DD-RSH-CAM gives Cd2SnO4 (space group Pbam) (+2.25% uniaxial strain along [001], other dimensions held) a theoretical band gap of 2.94 eV.